PBEsol predicts that cubic Sc2PdZn (Fm-3m, no. 225) has a compression modulus of 103 GPa. PBEsol predicts that orthorhombic CaPdMn (Imma, no. 74) (remark: not the ground state) has a compression modulus of 80 GPa. HSE06 predicts that orthorhombic Ti3Nb3Ir2 (Pmm2, no. 25) has a compression modulus of 215 GPa. SevenNet-0 (machine-learned potential) gives cubic CoPd7 (Fm-3m, no. 225) (with the lattice vectors of CoFe7) a compression modulus of 317 GPa.